First-principles data

Within ωB97M-V//ωB97X-D3(BJ), the reaction SbFBr(g) + e⁻ → SbBr⁺(g) + F⁻(g) + e⁻ (remark: not checked against measurements) is found to have a thermochemical threshold energy at 0 K of 9.19 eV.

H⁻ production by DEA to gas-phase RuHF with RuF as the neutral fragment was studied in CCSD(T)//ωB97X-D3(BJ) (remark: not checked against measurements; a ground state's spin is unsure), where its thermochemical threshold energy at 0 K equals 2.14 eV.

Within CCSD(T)//ωB97X-D3(BJ), the gas-phase dissociative ionization e⁻ + Sn(SiH3)2 → Sn(SiH3)⁺ + SiH3 + 2 e⁻ (remark: not checked against measurements) is found to have a thermochemical threshold energy at 0 K of 9.33 eV.

Within ωB97M-V//ωB97X-D3(BJ), the gas-phase electron-impact dissociative ionization e + NiCl(OH) → Ni(OH)⁺ + Cl + 2e (remark: not checked against measurements) is found to have a thermochemical threshold energy at 0 K of 12.55 eV.

the gas-phase electron-impact dissociative ionization e + WF$_{5}$(OH) → WF$_{4}$(OH)⁺ + F + 2e was studied in B2GP-PLYP-D3(BJ)//ωB97X-D3(BJ) (remark: not checked against measurements), where its thermochemical threshold energy at 0 K equals 13.26 eV.

Within B2GP-PLYP-D3(BJ)//ωB97X-D3(BJ), the gas-phase dissociative ionization e⁻ + PHBr → PH + Br⁺ + 2 e⁻ (remark: not checked against measurements) is found to have a thermochemical threshold energy at 0 K of 14.34 eV.

the gas-phase dissociative electron attachment e⁻ + 4-ClC6H4NH2 → C6H5ClN (SMILES [NH]c1ccc(Cl)cc1) + H⁻ (parent molecule: 4-chloroaniline) was studied in PBE0-D3(BJ)//ωB97X-D3(BJ) (remark: not checked against measurements), where its thermochemical threshold energy at 0 K equals 3.17 eV.

Within PBE0-D3(BJ)//ωB97X-D3(BJ), the gas-phase dissociative electron attachment e⁻ + MoCp2Cl → MoCp2⁻ + Cl (remark: not checked against measurements) is found to have a thermochemical threshold energy at 0 K of 2.97 eV.

Within CCSD(T)//ωB97X-D3(BJ), the gas-phase ion-pair formation e⁻ + GeMe3(vinyl) → GeMe3⁺ + C2H3⁻ + e⁻ (remark: not checked against measurements) is found to have a thermochemical threshold energy at 0 K of 9.50 eV.

Within PBE0-D3(BJ)//ωB97X-D3(BJ), the gas-phase dissociative ionization e⁻ + WO2I → WO2⁺ + I + 2 e⁻ (remark: not checked against measurements) is found to have a thermochemical threshold energy at 0 K of 12.24 eV.

the gas-phase dissociative electron attachment e⁻ + InH2(SMe) → InH2 + SMe⁻ was studied in CCSD(T)//ωB97X-D3(BJ) (remark: not checked against measurements), where its thermochemical threshold energy at 0 K equals 1.33 eV.

Within B2GP-PLYP-D3(BJ)//ωB97X-D3(BJ), the gas-phase dissociative electron attachment e⁻ + Ta(NtBu)H2 → Ta(NtBu)H + H⁻ (remark: not checked against measurements; a ground state's spin is unsure; lacks the spin-orbit correction) is found to have a thermochemical threshold energy at 0 K of 2.79 eV.

the gas-phase dissociative electron attachment e⁻ + AlI2 → AlI⁻ + I was studied in r2SCAN-D4//ωB97X-D3(BJ) (remark: not checked against measurements), where its thermochemical threshold energy at 0 K equals 1.35 eV.

Within ωB97M-V//ωB97X-D3(BJ), the reaction MoF$_{4}$Cl$_{2}$(g) + e⁻ → MoF$_{4}$Cl⁺(g) + Cl⁻(g) + e⁻ (remark: not checked against measurements) is found to have a thermochemical threshold energy at 0 K of 7.89 eV.

Within CCSD(T)//ωB97X-D3(BJ), the process C$_{2}$HCl$_{3}$(g) + e⁻ → CCl$_{2}$CH⁺(g, rearranged) + Cl(g) + 2e⁻ (parent molecule: trichloroethylene) is found to have a thermochemical threshold energy at 0 K of 12.49 eV.

Within ωB97M-V//ωB97X-D3(BJ), the gas-phase electron-impact dissociative ionization e + In(OAc)$_{3}$ → In(OAc)$_{2}$⁺ + OAc + 2e (remark: not checked against measurements) is found to have a thermochemical threshold energy at 0 K of 11.11 eV.